DFT results

Sc3Cu7Zn2 (space group No. 166) by r2SCAN+D3(BJ) => density of states N(E) averaged over approximately EF ± 0.4 eV 0.619 states/eV per atom
CaTaIr (100) (space group No. 129), slab thickness = 8.9 Å by BEEF-vdW (remark: doubtful: it includes the strain energy of another functional's geometry) => surface energy γ 1.6 J/m^2
Pd9Sn2Bi (space group No. 123), Zn at the Sn position (ZnSn), sublattice concentration 1/4 by r2SCAN => substitution energy E_sub 0.4 eV
lead telluride (space group No. 194) by HISS => calculated direct gap Eg,dir 0.610 eV; vs observed: PbTe (rocksalt, Fm-3m): smallest direct gap 0.32 eV (300 K)
Cu3Ag3Al2 (space group No. 25) by PBEsol => density of states N(E) averaged over approximately EF ± 0.4 eV 0.293 states/eV per atom
YMnNi4 (space group No. 216), La at the Y position (LaY), sublattice concentration 1/4 by HSE12 => density of states N(E) averaged over approximately EF ± 0.4 eV 0.373 states/eV per atom, spin polarisation near the Fermi level -28.85 %, net magnetic moment of the simulation cell (spin only) 24.59 μB, highest spin magnetic moment among all atomic sites 4.451 μB
BaPt2Au3 (space group No. 191), neutral Pt vacancy defect (VPt), cell size N_atoms = 36 by r2SCAN => mean outward displacement of first-shell atoms from the defect site -0.037 Å, maximum host-atom displacement 0.074 Å
CePd2In (space group P63/mmc), (10-10) surface, 4.0 Å film by mBEEF => density of states N(E) averaged over approximately EF ± 0.2 eV 0.944 states/eV per atom, spin polarisation near the Fermi level 32.95 %, highest spin magnetic moment among all atomic sites 1.083 μB
ordered GaP0.125As0.875 (space group No. 121), Pb at the Ga position (PbGa) (next to 3 As and 1 P), sublattice concentration 1/16 by HSE06 => calculated largest energy gap near the Fermi level 0.659 eV, calculated HOMO-LUMO gap 0.000 eV
AlICl6 (space group No. 4), Te at the I position (TeI), sublattice concentration 1/6 by r2SCAN+D3(BJ) => calculated largest energy gap near the Fermi level 1.270 eV, calculated HOMO-LUMO gap 1.270 eV
PtNi2Cu3Al6 (space group No. 99), Co at the Ni position (CoNi) (site 1 of 2), sublattice concentration 1/8 by HSE06 (remark: doubtful: it includes the strain energy of another functional's geometry) => substitution energy E_sub 0.8 eV
Cd3Ga (space group Cmcm) by r2SCAN => V/N 21 Å^3/atom